Simulation summary

According to DFT-PBEsol, Mg4VN4 in P-43m (-2.4% biaxial strain in the (001) plane) has a total magnetic moment per atom of 0.1 μ_B/atom.
According to DFT (LDA), Ba2FeI6 in Fm-3m (remark: doubtful) has a total magnetic moment per atom of 0.4 μ_B/atom.
At the PBE+U level, VPtRb3O4 in Cmcm shows a total magnetic moment per atom of 0.0 μ_B/atom.
According to DFT-r2SCAN, Ni3Ti5Li4O16 in Cm has a total magnetic moment per atom of 0.1 μ_B/atom.